compound  space group  system  functional  result
InAl2N2As  P3m1, No. 156  lattice fixed to that of GaAl2N2As  r2SCAN  density of states within about 0.4 eV of the Fermi level 0.248 states/eV per atom
Sb4S3  R-3m, No. 166  ε_biax = +2% in the (0001) plane, all other strains zero  HSE06  calculated band gap 0.00 eV